Simulation summary

At the LAK on r2SCAN geometries level, a Ga atom (neighbours O at 1.80, 1.81 and 1.85 Å; nearest metal In at 3.01 Å; 1.34 Å from the defect) at an O vacancy (charge +1; the missing O was bonded to 2 In and 1 Ga; nearest metals Ga at 1.3 Å, In at 1.9 Å, In at 2.7 Å, Ga at 3.3 Å and Zn at 3.6 Å) in amorphous InGaZnO4 of low density (5.53 g/cm³) (remark: a learned potential made the glass; this form is never the stable one in HSE06) shows a local s spin magnetization inside the PAW sphere of 0.046 electrons, a p-electron spin moment of the atom within its PAW sphere of 0.074 electrons and an atomic d spin population ρd within the PAW radius of 0.014 electrons.

At the rev-vdW-DF2 level, the bond scission of adsorbed HCHO that gives HCO* and H* on iridium (211) (remark: this method missed its lab check) shows an activation barrier relative to the adsorbed reactant of 0.16 eV and a transition-state energy referenced to the vapour-phase reactant of -1.64 eV.